VGe2Sb in R3m, rhombohedral
functional: revTPSS
ΔH_f: 0.1 eV/atom

Ni4GeSi3 in Pm
functional: DFT-PBEsol
remark: doubtful: it includes the strain energy of another functional's geometry
ΔH_f: -0.5 eV/atom

lead titanium tin oxide (Pb2TiSnO6) in P4/mmm, tetragonal
functional: DFT-PBEsol
ΔH_f: -1.9 eV/atom

ordered W0.5Mo0.5SSe in P3m1, trigonal
functional: optB88-vdW
ΔH_f: -0.8 eV/atom

Gd2Cu6As2P3 in I4/mmm, tetragonal
functional: PBE+U
ΔH_f: -0.5 eV/atom

PtCd2 intermetallic in Fm-3m, cubic
functional: DFT-PBE
ΔH_f: -0.2 eV/atom

ordered Ta0.75Nb0.25Al in I4/mmm, tetragonal
functional: DFT-PBEsol
ΔH_f: -0.2 eV/atom

tantalum titanium carbide (Ta3Ti2C5) in C2/m, monoclinic
functional: MS2
remark: doubtful: it includes the strain energy of another functional's geometry
ΔH_f: -0.8 eV/atom

Fe5Pd5B2 in F-43m
functional: DFT-PBE
ΔH_f: -0.1 eV/atom

TaNbC2 in R-3m
functional: DFT-PBEsol
ΔH_f: -0.7 eV/atom

InS in I4/mcm
functional: MACE-MPA-0 (machine-learned potential)
ΔH_f: -0.4 eV/atom
measured: InS (Pnnm): formation enthalpy = -138.1 kJ/mol (298.15 K)

cobalt niobium sulfide (CoNbS4) in P-6m2, hexagonal
functional: PET-OMat-S (machine-learned potential)
remark: doubtful: it includes the strain energy of another functional's geometry
ΔH_f: -0.6 eV/atom

nickel manganese sulfide (NiMn2S4) in Fd-3m, cubic
functional: PET-OMat-S (machine-learned potential)
ΔH_f: -0.6 eV/atom

indium(II) telluride (InTe) in P-6m2, hexagonal
functional: optB88-vdW
ΔH_f: -0.3 eV/atom
measured: InTe (I4/mcm): formation enthalpy = -0.373 eV/atom (298 K)

CSi9 in R3m, rhombohedral
functional: r²SCAN+rVV10
remark: doubtful: it includes the strain energy of another functional's geometry
ΔH_f: 0.2 eV/atom

rhenium iron germanide (ReFe3Ge8) in C222, orthorhombic
functional: SevenNet-0 (machine-learned potential)
remark: doubtful: it relaxed to a cell whose proportions differ from the given one's by over 8%
ΔH_f: 0.0 eV/atom